Computed values

tetragonal Au1 Ba2 O4 Sc1 [No. 123] by r2SCAN for the defects, against the other code's G0W0 band edges => Fermi-level limit for hole doping measured upward from the one-shot GW valence band top 0.89 eV, depth of the n-type pinning level below the G₀W₀ quasiparticle CBM 0.26 eV
orthorhombic O16 Sn7 Ti1 [No. 47] by r2SCAN+rVV10 for the defects, against the other code's G0W0 band edges => Fermi-level limit for hole doping measured upward from the one-shot GW valence band top 1.20 eV, depth of the n-type pinning level below the G₀W₀ quasiparticle CBM -1.24 eV
CaAl2Si2-type BaCd2As2 [No. 164] by r2SCAN for the defects, against the other code's G0W0 band edges => Fermi-level limit for hole doping measured upward from the one-shot GW valence band top -0.25 eV, depth of the n-type pinning level below the G₀W₀ quasiparticle CBM -0.70 eV
CsNaTiO3 [Cmcm] by r2SCAN for the defects, against the other code's G0W0 band edges => Fermi-level limit for hole doping measured upward from the one-shot GW valence band top 1.41 eV, depth of the n-type pinning level below the G₀W₀ quasiparticle CBM 0.55 eV